First-principles data

CaCdF4 (calcium cadmium fluoride) (P4/mmm), (101) slab, film thickness 9.5 Å by PBE0@PBE -> electron affinity (EA) 3.07 eV
SSeSn (Pm), sheet, 1 layer thick by PBE+D3(BJ) -> electron affinity (EA) 5.23 eV
GeSSeSn(110) surface (Pmc21), film thickness 8.8 Å by PBEsol -> electron affinity (EA) 4.00 eV
Se2Si(110) surface (I-42d), film thickness 10.6 Å by HSE06@PBE -> electron affinity (EA) 3.91 eV
Pb5S3Se2(010) surface (Immm), film thickness 9.2 Å by TPSS -> electron affinity (EA) 3.47 eV
Al4GeO8(001) surface (C2/m), film thickness 15.2 Å by r2SCAN -> electron affinity (EA) 4.45 eV
α-Sn(111) surface (Fd-3m), 3.8 Å layer with hydrogen surface passivation by PBEsol -> electron affinity (EA) 4.28 eV
GeSnTe2(010) surface (Cm), film thickness 6.5 Å by rev-vdW-DF2 -> electron affinity (EA) 4.23 eV
Ta2O5 (tantalum oxide) (Pmmn), (010) slab, film thickness 19.7 Å by r2SCAN -> electron affinity (EA) 4.45 eV [lab value: Ta2O5 (phase not stated): electron affinity 3.3 eV]
wurtzite MgTe (P63mc), (10-10) surface, 15.8 Å film by PBE -> electron affinity (EA) 3.37 eV
Sb4S3Te3 (Cm), sheet, 1 layer by PBE+D3(BJ) (remark: doubtful) -> electron affinity (EA) 4.17 eV
stishovite (O2Si), (001) slab, film thickness 16.2 Å by r2SCAN -> electron affinity (EA) 3.54 eV [lab value: O2Si (phase not stated): electron affinity 0.9 eV]
ScAlO3 (scandium aluminum oxide) (R3c), (11-20) slab, film thickness 5.1 Å by PBE -> electron affinity (EA) 2.75 eV
4H-Ge (P63/mmc), (0001) surface, 6.7 Å film, hydrogen-capped by PBE -> electron affinity (EA) 4.05 eV
In2SeS (Pm), sheet, 2 layers by PBE+D3(BJ) -> electron affinity (EA) 4.63 eV
CuPt-ordered AsGa2P(11-20) surface (R3m), film thickness 3.9 Å by LDA -> electron affinity (EA) 3.84 eV